Computed values

Task: estimate the r²SCAN result for Ca5NbO6 in #12.
Answer: mean bond length between the Ca site and its 6 nearest neighbours 2.372 Å

Q: What does r²SCAN give for Ba3Ca2SnS6 in C2?
A: The mean bond length between the Ca site and its 6 nearest neighbours is 2.955 Å.